r2SCAN+rVV10 predicts that MoCl5 adsorbed on a full inhibitor layer of tris(dimethylamino)(methyl)silane (bound by SiMe(NMe2)3 → SiC5H15N2* + C2H6N*; 1.3 per nm²), less one molecule per cell, on clean tungsten (110) surface (cell footprint 1.48 nm²) has a shortest distance from the molecule's Cl to the surface's W of 2.44 Å, a shortest distance from the molecule's Mo to the surface's W of 2.69 Å, a height of the precursor's Mo above the undisturbed layer's top heavy atom of -1.6 Å and a net Bader charge of the adsorbed molecule of -1.97 e.